Calculated properties

Task: estimate the PBEsol on HSE06 geometries result for a pair made of a missing oxygen atom and titanium on the magnesium site in MgO (charge +1, spin 1/2, about C2v symmetry).
Answer: total spin population on the Mg atoms 0.03 electrons, total spin population on the O atoms 0.11 electrons and total spin population on the Ti atoms 0.86 electrons